Computed values

Cd1 Na2 P2 Rb2 [R-3m]
functional: r2SCAN+rVV10 shifted to the HSE06 gap
calculated absorption edge offset above Eg: 0.62 eV
threshold energy for direct absorption of 10 per micrometer: 2.70 eV
direct contribution to the absorption coefficient at 589 nm: 2.3 per μm
ideal solar cell efficiency η (thickness L = 0.5 μm, direct absorption): 16.8 %